DFT results

Within PBE0-D3(BJ), the gas-phase reaction Ru(tBu-amd)2(CO)2 + H2 → RuH(tBu-amd)(CO)2 + HtBu-amd (tBu-amd: N,N'-di-tert-butylacetamidinato) is found to have an absolute value of the TS imaginary frequency of 470 cm^-1, a R(H-H) at the transition state, bond breaking of 0.799 Å, a breaking Ru-N bond length in the transition state of 2.723 Å, a transition-state N-H bond length (bond being formed) of 1.794 Å and a transition-state Ru-H bond length (bond being formed) of 2.100 Å.
Within PBE0-D3(BJ), the gas-phase reaction Pt(MeCp)(CH3)3 → Pt(CH3)2 + cyclo[C(CH3)CH(CH3)CHCHCH] is found to have a transition-state imaginary frequency, given as a positive number of 511 cm^-1, a shortest Pt-C distance in the transition state (breaking bond) of 2.347 Å, a longest Pt-C distance in the transition state (breaking bond) of 2.423 Å and a r‡(C–C), forming bond of 2.073 Å.
the gas-phase reaction W(NEtMe)6 → W(NHMe)(NEtMe)5 + C2H4 was studied in PBE0-D3(BJ), where its absolute value of the TS imaginary frequency equals 1127 cm^-1, its breaking C-H bond length in the transition state equals 1.628 Å, its breaking N-C bond length in the transition state equals 1.532 Å and its transition-state N-H bond length (bond being formed) equals 1.162 Å.
the gas-phase reaction IrO2 → Ir + O2 was studied in PBE0-D3(BJ), where its transition-state imaginary frequency, given as a positive number equals 773 cm^-1, its shortest Ir-O distance in the transition state (breaking bond) equals 1.753 Å, its longest Ir-O distance in the transition state (breaking bond) equals 1.946 Å and its r‡(O–O), forming bond equals 1.76 Å.
the gas-phase reaction SiH3N(CH3)2 → HN(CH3)2 + SiH2 was studied in PBE0-D3(BJ), where its transition-state imaginary frequency, given as a positive number equals 1540 cm^-1, its Si-N bond length in the transition state (breaking bond) equals 1.879 Å, its Si-H bond length in the transition state (breaking bond) equals 1.606 Å and its forming N-H bond distance at the TS equals 1.404 Å.
Within PBE0-D3(BJ), the gas-phase reaction Nb(NMe2)5 + H2 → NbH(NMe2)4 + HNMe2 is found to have an absolute value of the TS imaginary frequency of 1090 cm^-1, a R(H-H) at the transition state, bond breaking of 0.958 Å, a breaking Nb-N bond length in the transition state of 2.237 Å, a transition-state N-H bond length (bond being formed) of 1.438 Å and a transition-state Nb-H bond length (bond being formed) of 2.068 Å.
the gas-phase reaction HfCl4 + HF → HfFCl3 + HCl was studied in PBE0-D3(BJ), where its absolute value of the TS imaginary frequency equals 442 cm^-1, its breaking F-H bond length in the transition state equals 1.198 Å, its breaking Hf-Cl bond length in the transition state equals 2.637 Å, its transition-state Cl-H bond length (bond being formed) equals 1.503 Å and its transition-state Hf-F bond length (bond being formed) equals 2.079 Å.
Within PBE0-D3(BJ), the gas-phase reaction Al(MeCp)(CH3)2 → AlH(CH3)2 + cyclo[C(CH2)CHCHCHCH] (remark: a bond opens before this saddle, over an unknown barrier) is found to have a transition-state imaginary frequency, given as a positive number of 423 cm^-1, a C-H bond length in the transition state (breaking bond) of 1.902 Å, an Al-C bond length in the transition state (breaking bond) of 2.348 Å and a forming Al-H bond distance at the TS of 1.655 Å.